Computed values

RPBE//rev-vdW-DF2 gives H2O* dissociation to OH* + H* on F/Mo(110) with 10.7 F atoms/nm² (lateral cell area: 1.12 nm²) (remark: the layer has a lower arrangement that the search missed; the barrier may be too high, as the path starts above the reactants' lowest state) an Ea from the adsorbed reactant of 1.02 eV, an activation energy of the reverse reaction from the separately adsorbed products of 1.89 eV and a transition-state energy relative to that on the clean surface, both referenced to the gas phase of 0.35 eV.

transition-state theory on ωB97M-V//r2SCAN+rVV10 gives the reaction [C4H9O3P]H* + Hf(NEtMe)4 → [C4H9O3P]Hf(NEtMe)3* + HNEtMe (Hf(NEtMe)4 = tetrakis(ethylmethylamido)hafnium) at a full inhibitor layer of butylphosphonic acid (bound by BuPO3H2 + OH* → PC4H10O3* + H2O; 3.3 per nm²), less one molecule per cell, on amorphous HfO2 with 6.7 OH per nm² (1.19 nm² cell, gas at 10 Pa) (remark: not checked against measurements; an unconfirmed saddle; one patch of a glass that a learned potential made; other bonds change too; the separated products may be too high; with estimated vibrations) a common logarithm of the net per-site reaction rate in s⁻¹ at 150 °C, competition from other reactions ignored of 2.7, a common logarithm of the net per-site reaction rate in s⁻¹ at 250 °C, competition from other reactions ignored of 1.7 and a common logarithm of the net per-site reaction rate in s⁻¹ at 350 °C, competition from other reactions ignored of 0.6.

HSE06 on r2SCAN geometries gives an O atom (bonded to 1 Ga and 3 Zn; 2.73 Å from the defect) at an O vacancy (charge 0; the missing O was bonded to 1 In, 1 Ga and 1 Zn; nearest metals In at 1.4 Å, Ga at 1.6 Å, Zn at 2.3 Å, Zn at 2.8 Å and Zn at 3.0 Å) in InGaZnO4 with an amorphous structure (remark: such values missed their lab check; a learned potential made the glass; the sign means little, as η is near 1) a C_Q (e²qQ/h) of ¹⁷O of -2.49 MHz.

DFT-r2SCAN gives an O atom (bonded to 2 In and 1 Ga; 3.29 Å from the defect) at interstitial H (charge +1; as a hydroxyl; nearest metals In at 2.6 Å, In at 2.7 Å, In at 2.8 Å, Ga at 2.8 Å and In at 3.0 Å) in amorphous InGaZnO_x (In/Ga/Zn molar ratio 3/1/1) (remark: not checked against measurements; a learned potential made the glass; without the cell's charged background, about 0.2 eV higher per unit of positive charge; with the core hole its sign may differ) an O 1s BE shift (initial state only) vs. mean O BE of the defect-free film of -0.03 eV and a change in the atom's initial-state O 1s binding energy on introducing the defect of 0.05 eV.

r2SCAN + one-dimensional multiphonon theory with HSE06 coupling predicts that interstitial O in alpha-quartz SiO2 [P3221] (net spin 1 μB at charge -1 and 0 μB at charge -2, in a metastable form at charge -1) (remark: the repulsion is overstated; depends on where the coupling is taken; such values missed their lab check badly, and real capture can be far faster) has a σn(T = 300 K) for direct multiphonon capture of an electron at a defect of charge -1 of 1.4e-20 cm².

scalar-relativistic Hartree-Fock gives an isolated pair of neutral S and Ga atoms (lowest electronic state found, head-on collision, by centre-of-mass energy) (remark: not checked against measurements) a distance of closest approach r0 at E = 1 eV of 1.667 Å, a distance of closest approach r0 at E = 3 eV of 1.588 Å, a distance of closest approach r0 at E = 10 eV of 1.426 Å, a distance of closest approach r0 at E = 30 eV of 1.210 Å, a distance of closest approach r0 at E = 100 eV of 0.928 Å and a distance of closest approach r0 at E = 300 eV of 0.703 Å.

r2SCAN+rVV10 gives monoclinic P21/c HfO2 doped with 6.25% Si on the cation sites (in-plane lattice fixed to the polar phase's (001) plane at 0% biaxial strain, most stable orientation of this phase, one Hf30Si2O64 special quasirandom structure) an average AIM (Bader) charge of Si of 3.30 e, an average AIM (Bader) charge of Hf of 2.72 e and an average AIM (Bader) charge of O of -1.38 e.

transition-state theory on r2SCAN+rVV10 gives the reaction SiH2Cl2(g) → SiHCl2* + H* (dissociative adsorption) at the two atoms of one dimer (bare Si and bare Si) on adsorbate-free Si(001)-2×1 with one Ga atom on the nearest crystallographically similar top site not bonded to the site (lateral cell area of 2.36 nm²) (remark: this method missed its lab check on barriers) a decadic logarithm of the rate per available site in 1/s, from the gas phase over the barrier, at 1 Torr and 400 °C of 2.4, a decadic logarithm of the rate per available site in 1/s, from the gas phase over the barrier, at 1 Torr and 600 °C of 2.2, a decadic logarithm of the rate per available site in 1/s, from the gas phase over the barrier, at 1 Torr and 800 °C of 2.1, a decadic logarithm of the rate per available site in 1/s, from the gas phase over the barrier, at 1 Torr and 1000 °C of 2.1, a log10(k/s⁻¹) from the adsorbed state at 400 °C of 9.2 and a log10(k/s⁻¹) from the adsorbed state at 600 °C of 9.8.

optB86b-vdW gives a 5-layer stack of MoS2 in AbA BcB CbC BaB AcA stacking (sites lettered from the bottom, anions in capitals) (remark: not checked against measurements) an interlayer distance between the facing atomic planes of layers 1 and 2 from the bottom of 3.036 Å, an interlayer distance between the facing atomic planes of layers 2 and 3 from the bottom of 3.058 Å, an interlayer distance between the facing atomic planes of layers 3 and 4 from the bottom of 3.036 Å and an interlayer distance between the facing atomic planes of layers 4 and 5 from the bottom of 3.036 Å.

a collision-limit estimate on ωB97M(2)//PBE0-D3(BJ) predicts that the gas-phase reaction [InMe2(OiPr)]2 → 2 InMe2(OiPr) (remark: not checked against measurements) has an upper bound on log10(k∞/s⁻¹) at 200 °C of -2.8, an upper bound on log10(k∞/s⁻¹) at 300 °C of 1.3 and an upper bound on log10(k∞/s⁻¹) at 400 °C of 4.2.

r2SCAN+rVV10 predicts that a tetragonal P4mm PbTiO3(001) ferroelectric capacitor with Cr(001) electrodes under short-circuit boundary conditions (film: 17 cation layers, termination: TiO2, electrodes: Cr (bcc) strained to the film, model: abrupt single-domain) (remark: the same calculation in HSE06 missed its lab check; carriers spilled into the film in r2SCAN+rVV10, so barriers and fields reflect a pinned band edge, not the interface) has an electron Schottky barrier height with polarization pointing away from the interface of 0.25 eV, an electron injection barrier at the electrode to which the polarization points of -0.30 eV, a φBp at the interface where P points from the electrode into the film of 1.75 eV and a depth of the valence-band maximum below the electrode Fermi level (P toward the interface) of 2.29 eV.

optB88-vdW//r2SCAN+rVV10 predicts that MoCl5 adsorbed on a full inhibitor layer of (dimethylamino)dimethyl(octyl)silane (bound by SiMe2(nOct)(NMe2) → SiC11H26N* + CH3*; 1.3 per nm²), less one molecule per cell, on pristine W(110) (slab cell with a surface area of 1.48 nm²) (remark: not checked against measurements; the inhibitors move aside, over an unknown barrier) has a molecular adsorption energy (negative if bound) of -6.39 eV.

harmonic transition-state theory on RPBE//rev-vdW-DF2 predicts that the reaction CH3CH(CH3)NC(CH3)N* + O* → CH3C(CH3)NC(CH3)N* + OH* on Cu(111) has a log10(kf/s⁻¹) at 200 °C, per site at unit coverages of 4.0, a log10(kf/s⁻¹) at 300 °C, per site at unit coverages of 5.5, a log10(kf/s⁻¹) at 400 °C, per site at unit coverages of 6.6 and a log10 of the site-normalized backward rate constant in s⁻¹ at unit coverages, 300 °C of 0.6.

RPBE on rescaled PBEsol geometries predicts that an unsupported (0001) film with a thickness of 0.79 nm, made of Co [P63/mmc, hexagonal] (number of atomic layers: 4, T: 300 K, transport axis: [11-20]) (remark: not checked against measurements; a lower magnetic state may have been missed) has a ballistic conductance per width G/W at -0.2 eV relative to the Fermi level of 11.4 G₀/nm, a ballistic conductance per width G/W at -0.1 eV relative to the Fermi level of 11.5 G₀/nm, a ballistic conductance per width G/W at +0.1 eV relative to the Fermi level of 12.6 G₀/nm and a ballistic conductance per width G/W at +0.2 eV relative to the Fermi level of 14.2 G₀/nm.

r2SCAN on HSE06 geometries predicts that an interstitial Mn atom (Mn_i) in Si (charge 0, spin 3/2, about C3v symmetry, nucleus: Si with 4 Si at 2.36 to 2.42 Å and 1 Mn at 2.70 Å, 2.7 Å from the atom with the most spin, mean of 3 alike) (remark: the isotropic part lacks core polarization) has a ²⁹Si isotropic hyperfine coupling constant of -2.61 MHz and a b(²⁹Si) (A∥ = a + 2b) of -1.78 MHz.

DFT-r2SCAN gives an H atom (of a hydroxyl; nearest O at 0.980 and 1.87 Å; its O has Zn at 2.08 Å (which has 5 O), In at 2.24 Å (5 O), Zn at 2.26 Å (5 O)) at interstitial H (charge -1; as a hydroxyl; nearest metals Zn at 2.5 Å, Zn at 2.6 Å, In at 2.6 Å, In at 2.6 Å and In at 2.8 Å) in amorphous In-Zn oxide (In:Zn = 2:1) (remark: such values missed their lab check, which had only other elements; a learned potential made the glass; it may ionize in a larger cell; metals trap two of the electrons, and in HSE06 such forms are almost never as stable as charge +1; includes a lasting rearrangement of the glass) a ²H quadrupole coupling constant C_Q of 0.248 MHz and an EFG asymmetry parameter η of 0.05.

r2SCAN+rVV10 predicts that B2H6 on O-terminated TiN(111), with 1 ML O in the next-layer N sites and 1/3 of the O atoms capped by H (adsorbed without dissociation, 1.08/nm²) (remark: an idealized termination) has a Bader charge on the adsorbate (net, positive for electron loss) of -0.01 e and an adsorption-induced work function change of 0.17 eV.

B2GP-PLYP-D3(BJ)//ωB97X-D3(BJ) predicts that the gas-phase dissociative electron attachment e⁻ + GaH3(PMe3) → GaH3⁻ + PMe3 (remark: not checked against measurements) has an Eth (thermochemical, 0 K) of 0.85 eV.

rev-vdW-DF2 gives the bond-breaking step that turns adsorbed CH3N(CH2)CH2CH2N(CH3)CH3 into adsorbed CH3N(CH)CH2CH2N(CH3)CH3 plus hydrogen adatom on Al/Co-terminated CoAl(110) (remark: not checked against measurements) a ΔEr (each adsorbed species calculated separately) of -0.47 eV.

RPBE on rescaled rev-vdW-DF2 geometries gives interstitial N in the subsurface of Si-terminated NiSi2(111) (2.0 × 10¹⁴ N atoms/cm², most stable position in the 2.58–5.16 Å depth range) (remark: the same calculation in rev-vdW-DF2 missed its lab check on pure metals; a whole plane shifted sideways, so it may depend on the slab's size) an absorption energy of N relative to NH3(g) − 3/2 H2(g) (negative = exothermic) of 2.56 eV and a ΔE vs. N(ads) of 0.78 eV.

LAK on r2SCAN geometries predicts that a Zn atom (neighbours O at 1.93, 1.97 and 2.03 Å; nearest metal Zn at 2.80 Å; 1.5 Å from the defect) with the most spin in its sphere at an O vacancy (charge +1; the missing O was bonded to 4 Zn; nearest metals Zn at 1.5 Å, Zn at 2.0 Å, Zn at 2.0 Å, Zn at 2.9 Å and Zn at 3.5 Å) in amorphous ternary oxide containing gallium and zinc in a mole ratio of 1 to 5 (remark: a learned potential made the glass; this form is never the stable one in HSE06) has a s-projected atomic spin population (PAW sphere) of 0.031 electrons, a p-projected spin density integrated over the atomic PAW sphere of 0.045 electrons and an atomic d spin population ρd within the PAW radius of 0.014 electrons.

RPBE//rev-vdW-DF2 predicts that the reaction Al(CH3)* + H* → Al* + CH4* on Al-terminated γ-TiAl(110) has a barrier height from the separately adsorbed reactants of 2.21 eV.

PBE0-D3(BJ)//ωB97X-D3(BJ) gives the gas-phase dissociative electron attachment e⁻ + RhCp(C2Me2)(CO) → RhCp(C2Me2)⁻ + CO (C2Me2: 2-butyne) (remark: not checked against measurements) an Eth (thermochemical, 0 K) of 0.78 eV.

r2SCAN+rVV10 gives Pca2₁ HfO2 with 6.25% Nd on cation sites, compensated by vacancies on 1.56% of O sites (cell relaxed to zero stress, single Hf30Nd2O63 SQS, all units switched together through Pbcm, oxygen penetrating the cation planes) (remark: not checked against measurements) a switching barrier Eb of 155.0 meV per formula unit, an end-point energy difference of the switching path (final minus initial) at fixed dopant arrangement of 5.0 meV per formula unit and a spontaneous polarisation along c, taken as half the switched charge of 66.5 μC/cm².